We ran harmonic transition-state theory on r2SCAN+rVV10//rev-vdW-DF2 on HCOOH(ads) → HCO(ads) + OH(ads) on F-covered Mo(110), initial F coverage 7.1 atoms nm⁻² (in-plane cell area 1.12 nm²) (remark: the same calculation in rev-vdW-DF2 missed its lab check on clean surfaces' barriers; the layer rearranges into a higher form than its reference, and a lower one may exist; the barrier may be too high, as the path starts above the reactants' lowest state) and found that its log10 of the forward rate constant in s⁻¹ (200 °C) is 7.2, its log10 of the forward rate constant in s⁻¹ (300 °C) is 8.3, its log10 of the forward rate constant in s⁻¹ (400 °C) is 9.1 and its log10 of the backward rate constant in s⁻¹ (300 °C, per site at unit coverages) is -3.0.
We ran harmonic transition-state theory on r2SCAN+rVV10//rev-vdW-DF2 on Ta(NH3)F3_ads → Ta(NH2)(HF)F2_ads on TaN(10-11) (ε phase, N surface termination) (remark: the same calculation in rev-vdW-DF2 missed its lab check on barriers; the saddle has no imaginary mode on a rigid slab; a lower path, on which other bonds change too, may exist) and found that its log10 of the forward rate constant in s⁻¹ (200 °C) is -8.9, its log10 of the forward rate constant in s⁻¹ (300 °C) is -5.0, its log10 of the forward rate constant in s⁻¹ (400 °C) is -2.3 and its log10 of the backward rate constant in s⁻¹ (300 °C) is 5.0.